First-principles data

GeSi13 (R3m, no. 160), (0001) plane strained biaxially by +1%; DFT (PBE); out-of-plane strain ε_⊥ for the (0001) orientation -0.399 %
BiTeCl (bismuth tellurochloride) (P6_3mc, no. 186), (0001) plane strained biaxially by -1%; PBE+D3(BJ); out-of-plane strain ε_⊥ for the (0001) orientation 1.078 %